## rock-salt calcium sulfide (Fm-3m), manganese atom occupying a calcium lattice site
HSE06 results
(+1/0) thermodynamic transition level above the valence band edge: 0.28 eV
(+1/0) thermodynamic transition level below the conduction band edge: 3.14 eV

## Al2As3Ga (Cc), magnesium atom occupying a gallium lattice site
r2SCAN with HSE06 band edges results
(0/-1) thermodynamic transition level above the valence band edge: 0.05 eV
(0/-1) thermodynamic transition level below the conduction band edge: 2.03 eV

## Cu2MoO4 (Fddd), hydrogen interstitial
r2SCAN with HSE06 band edges results
(+1/0) thermodynamic transition level above the valence band edge: 1.08 eV
(+1/0) thermodynamic transition level below the conduction band edge: 1.46 eV
(0/-1) thermodynamic transition level above the valence band edge: 1.14 eV
(0/-1) thermodynamic transition level below the conduction band edge: 1.40 eV

## α-Bi2O5Se, oxygen monovacancy, site 4a: 0 0 0.25
DD-RSH-CAM results
remark: further charges may be stable
(+2/0) thermodynamic transition level above the valence band edge: 3.24 eV
(+2/0) thermodynamic transition level below the conduction band edge: 1.64 eV

## huntite-type holmium aluminum borate, oxygen monovacancy, Wyck. 18f, x/a = 0.03, y/b = 0.22, z/c = 0.19
r2SCAN with HSE06 band edges results
remark: further charges may be stable; 4f levels left out
(+2/0) thermodynamic transition level above the valence band edge: 4.07 eV
(+2/0) thermodynamic transition level below the conduction band edge: 3.46 eV

## Ag2Al2TeSe3 (C2), Ag vacancy
r2SCAN+rVV10 with HSE06 band edges results
(0/-1) thermodynamic transition level above the valence band edge: 0.09 eV
(0/-1) thermodynamic transition level below the conduction band edge: 2.10 eV

## Mg3O6W (R-3), aluminum atom occupying a magnesium lattice site
HSE06 results
(+1/0) thermodynamic transition level above the valence band edge: 3.74 eV
(+1/0) thermodynamic transition level below the conduction band edge: 1.07 eV

## NbOF3 (Cmcm), interstitial O
HSE06 results
(+2/+1) thermodynamic transition level above the valence band edge: 0.43 eV
(+2/+1) thermodynamic transition level below the conduction band edge: 3.61 eV
(+1/0) thermodynamic transition level above the valence band edge: 1.92 eV
(+1/0) thermodynamic transition level below the conduction band edge: 2.12 eV
(0/-2) thermodynamic transition level above the valence band edge: 3.14 eV
(0/-2) thermodynamic transition level below the conduction band edge: 0.90 eV

## AgCuZnSnSe4 (I-4), Ni on Sn's site
HSE06 results
(-1/-2) thermodynamic transition level above the valence band edge: 0.62 eV
(-1/-2) thermodynamic transition level below the conduction band edge: 0.17 eV

## gallium nitride, calcium atom occupying a gallium lattice site neighboring a gallium monovacancy
HSE06 results
remark: Ca_Ga–v_Ga(+2) can rearrange into a lower defect; the host may rearrange around Ca_Ga–v_Ga(+2); Ca_Ga–v_Ga(+1) can rearrange into a lower defect; the host may rearrange around Ca_Ga–v_Ga(+1); Ca_Ga–v_Ga can rearrange into a lower defect
(+2/+1) thermodynamic transition level above the valence band edge: 0.38 eV
(+2/+1) thermodynamic transition level below the conduction band edge: 2.81 eV

## silver hexafluorotitanate (P4_2/mnm), niobium atom occupying a titanium lattice site
HSE06 results
remark: further charges may be stable
(+1/0) thermodynamic transition level above the valence band edge: 2.48 eV
(+1/0) thermodynamic transition level below the conduction band edge: 1.74 eV

## yttrium(III) telluride (R-3m), zirconium atom occupying an yttrium lattice site
HSE06 results
remark: further charges may be stable
(+1/0) thermodynamic transition level above the valence band edge: 1.19 eV
(+1/0) thermodynamic transition level below the conduction band edge: 0.32 eV

## P10Si7Sr (P1), phosphorus-on-silicon antisite defect, site 1a: 0.67 0.38 0.17
HSE06 results
remark: further charges may be stable
(+1/-1) thermodynamic transition level above the valence band edge: 1.18 eV
(+1/-1) thermodynamic transition level below the conduction band edge: 0.19 eV

## Sn3O4 (P42/mbc), F on O's site, site 8g at 0.33 0.83 0.25
r2SCAN with HSE06 band edges results
(+1/-1) thermodynamic transition level above the valence band edge: 1.67 eV
(+1/-1) thermodynamic transition level below the conduction band edge: 0.68 eV

## Ge2K2O7Zr (C2/c), niobium atom occupying a zirconium lattice site
HSE06 results
(+1/0) thermodynamic transition level above the valence band edge: 4.04 eV
(+1/0) thermodynamic transition level below the conduction band edge: 1.90 eV
(0/-3) thermodynamic transition level above the valence band edge: 5.17 eV
(0/-3) thermodynamic transition level below the conduction band edge: 0.77 eV

## SbO(AsO4) (P212121), Mo on As's site
DD-RSH-CAM results
remark: further charges may be stable
(+1/0) thermodynamic transition level above the valence band edge: 4.60 eV
(+1/0) thermodynamic transition level below the conduction band edge: 1.70 eV